First-principles data

Crystal & Space group & System & Method & Remark & Result \\
\hline
Cu3Zn4 & I4/mmm & - & DFT-HSE06 & doubtful: it relaxed to a cell whose proportions differ from the given one's by over 8% & density of states within about 0.2 eV of the Fermi energy 0.191 states/eV per atom \\
Pt2WSe3Te3 & Cm & at 4 GPa & optB88-vdW & - & density of states within about 0.2 eV of the Fermi energy 0.619 states/eV per atom \\
BaScB2O6 & R-3 & +1% uniaxial strain along [1-100] & DFT-PBEsol & - & density of states within about 0.2 eV of the Fermi energy 0.562 states/eV per atom; ΔE vs. the undeformed cell 0.448 meV atom⁻¹; uniaxial stress (tension positive) 1.235 GPa \\
WVSi2C4 & P3m1 & keeping the NbWSi2C4 lattice & r2SCAN-L & - & density of states within about 0.2 eV of the Fermi energy 0.334 states/eV per atom \\
Pt3SSe3Te2 & Cm & +2% equibiaxial strain in (001), other strain components zero & DFT-PBEsol & - & density of states within about 0.2 eV of the Fermi energy 0.333 states/eV per atom; ΔE vs. the undeformed cell 11.75 meV atom⁻¹; average in-plane stress (σxx + σyy)/2 (tensile > 0) 4.312 GPa \\
body-centered cubic Ge & Im-3m & - & DFT-HSE06 & - & density of states within about 0.2 eV of the Fermi energy 0.443 states/eV per atom; ⟨vF⟩ 17.74 10⁵ m/s \\
Zr3TiC2Sn2 & P3m1 & - & DFT-r2SCAN & - & density of states within about 0.2 eV of the Fermi energy 0.414 states/eV per atom; GH 89.28 GPa; VRH Young's modulus 220.0 GPa; C11 246.2 GPa; C12 63.33 GPa; C13 90.27 GPa \\
bcc Nb & - & - & TPSS & - & density of states within about 0.2 eV of the Fermi energy 1.536 states/eV per atom; ⟨vF⟩ 5.562 10⁵ m/s \\
Pd6NiBi & P4/mmm & -2% uniaxial strain along [001] & DFT-r2SCAN & - & density of states within about 0.2 eV of the Fermi energy 0.988 states/eV per atom; spin polarization around the Fermi energy -47.25 %; largest single-site spin moment (m_max) 1.151 μ_B \\
Sr3Zn & P4/mmm & - & DFT-PBEsol & - & density of states within about 0.2 eV of the Fermi energy 0.910 states/eV per atom; ⟨vF⟩ 3.463 10⁵ m/s \\
MgIrRuNiC & Pmmm & - & OFR2 & - & density of states within about 0.2 eV of the Fermi energy 0.821 states/eV per atom \\
Ni2CoGe & F-43m & - & AM05 & - & density of states within about 0.2 eV of the Fermi energy 1.144 states/eV per atom; ⟨vF⟩ 1.906 10⁵ m/s \\
InTe2 & P-3m1 & - & MS-B86bl & - & density of states within about 0.2 eV of the Fermi energy 0.529 states/eV per atom; ⟨vF⟩ 8.162 10⁵ m/s \\
TaSbRh6 & P4/mmm & -2.4% [110] uniaxial strain & DFT-HSE06 & - & density of states within about 0.2 eV of the Fermi energy 0.405 states/eV per atom; ΔE vs. the undeformed cell 11.08 meV atom⁻¹; uniaxial stress (tension positive) -10.59 GPa \\
SnBiCu6 & P-6m2 & - & DFT-PBEsol & - & density of states within about 0.2 eV of the Fermi energy 0.276 states/eV per atom \\
GaRu & Immm & - & DFT-r2SCAN & - & density of states within about 0.2 eV of the Fermi energy 0.683 states/eV per atom; ⟨vF⟩ 4.587 10⁵ m/s \\